Calculated properties

Cl at the asymmetric 35.4° grain boundary (1 -4 1)/(-11 -4 5) (Σ27) in L12 Al3Sc, lowest arrangement found, 1.88 solute atoms per nm²; RPBE (remark: not checked against measurements; the solute changed the boundary's structure; counted from an added atom in the bulk, though it's lower there on a host's site; a lower structure may exist); segregation energy from an interstitial site in bulk Al3Sc (negative if bound) (mean per solute atom) -4.21 eV